1. clean Cu(111) vs. SiOCH modelled as methylated a-SiO2 with 2.8 Si-CH3/nm² and 1.4 OH/nm², initial uptake of SiH2I2 after the inhibitor (dimethylamino)trimethylsilane (100 Pa; a layer with a one-molecule gap in each cell wherever it stays, which leaves SiOCH with none), precursor supplied at 10 Pa: transition-state theory on optB88-vdW//r²SCAN+rVV10 (no better than guessing on published processes) (remark: r2SCAN+rVV10 missed its lab check on sticking probabilities; first steps on ideal surfaces, not a film's selectivity; one patch of a glass that a learned potential made; the slab may have a lower form; this approach missed its lab check on selectivity; uptake on Cu(111) may be too high) log10 of the relative uptake rate on Cu(111) versus SiOCH at 250 °C 8.3, log10 of the relative uptake rate on Cu(111) versus SiOCH at 400 °C 7.7, log10 of the relative uptake rate on Cu(111) versus SiOCH at 550 °C 7.3